r²SCAN+rVV10 run on GaBF4 (Pbcn) finished: ΔE vs. competing phases = 32 meV per atom
r²SCAN run on NaAsF6 (Cm) finished: ΔE vs. competing phases = 22 meV per atom
r²SCAN run on AgBiS2 (C2/c, #15) finished: ΔE vs. competing phases = 1 meV per atom
r²SCAN run on La5LuIn2 (Pmmm, #47) finished: ΔE vs. competing phases = 23 meV per atom